DFT results

## amorphous Si52Ca48 oxynitride with 33% N
r²SCAN+rVV10 results
remark: a learned potential made the glass
density: 2.871 g/cm³
Young's modulus: 92.7 GPa
mean coordination of the cations: 4.94
mean bond length: 2.106 Å
formation energy: -2.56 eV/atom

## amorphous 69.8HfO2·26TiO2·4.2Ta2O5
r²SCAN results
remark: a learned potential made the glass
static dielectric constant: 19.4

## a-Ge25Se75 (at.%)
r²SCAN+rVV10 results
remark: a learned potential made the glass
density: 4.180 g/cm³
Young's modulus: 14.7 GPa
mean coordination: 2.50
mean bond length: 2.375 Å
formation energy: -0.138 eV/atom

## a-Ga8Ge28Se64
r²SCAN+rVV10 results
remark: a learned potential made the glass
density: 4.311 g/cm³
Young's modulus: 20.6 GPa
mean coordination: 2.79
mean bond length: 2.394 Å
formation energy: -0.275 eV/atom

## amorphous 23.8La2O3·41.3HfO2·17.5Ta2O5·17.5Y2O3
r²SCAN+rVV10 results
remark: a learned potential made the glass
density: 7.358 g/cm³
Young's modulus: 109 GPa
mean coordination of the cations: 6.55
mean bond length: 2.260 Å
formation energy: -3.65 eV/atom

## amorphous As40Ge29Te31
r²SCAN with HSE06's shift results
remark: a learned potential made the glass
refractive index at 1550 nm: 4.507

## amorphous 53.4SnO2·30.4ZnO·11.5ZrO2·4.7In2O3
r²SCAN+rVV10 results
remark: a learned potential made the glass
density: 6.239 g/cm³
Young's modulus: 117 GPa
mean coordination of the cations: 5.46
mean bond length: 2.067 Å
formation energy: -1.94 eV/atom

## amorphous Al47Mg33Si20 oxide
r²SCAN results
remark: a learned potential made the glass
calculated gap with tail states: 4.17 eV

## amorphous Si60Al23Ca17 oxynitride with 59% N
r²SCAN+rVV10 results
remark: a learned potential made the glass
density: 2.955 g/cm³
Young's modulus: 158 GPa
mean coordination of the cations: 4.46
mean bond length: 1.933 Å
formation energy: -1.97 eV/atom

## a-Ge24As38Te38
r²SCAN results
remark: a learned potential made the glass
static dielectric constant: 21.4

## a-Zr0.34Si0.26Hf0.23Ba0.17O1.135N0.463
r²SCAN results
remark: a learned potential made the glass
static dielectric constant: 17.9

## amorphous Zr39Hf35Ti17La9 oxide
r²SCAN with HSE06's shift results
remark: a learned potential made the glass
calculated Tauc gap: 4.51 eV
refractive index at 633 nm: 2.165

## amorphous As34Ge30Te36
r²SCAN with HSE06's shift results
remark: a learned potential made the glass
refractive index at 1550 nm: 4.390

## amorphous 47.1In2O3·44.1SiO2·8.8MgO
r²SCAN results
remark: a learned potential made the glass
static dielectric constant: 11.6

## amorphous Ge11Te89
r²SCAN+rVV10 results
remark: a learned potential made the glass
density: 5.617 g/cm³
Young's modulus: 19.0 GPa
mean coordination: 2.41
formation energy: 0.106 eV/atom

## Co55Sc10B35 metallic glass
r²SCAN results
remark: a learned potential made the glass
density: 6.887 g/cm³
mean coordination: 11.6
mean bond length: 2.390 Å
formation energy: -0.163 eV/atom

## a-(In2O3)0.42(SnO2)0.473(Ga2O3)0.107
r²SCAN+rVV10 results
remark: a learned potential made the glass
density: 6.697 g/cm³
Young's modulus: 123 GPa
mean coordination of the cations: 5.68
mean bond length: 2.108 Å
formation energy: -1.81 eV/atom

## amorphous Hf54Si24Ti11Zr11 oxide
r²SCAN results
remark: a learned potential made the glass
static dielectric constant: 15.8

## amorphous 57.8HfO2·31.1SiO2·11.1Ta2O5
r²SCAN results
remark: a learned potential made the glass
static dielectric constant: 12.3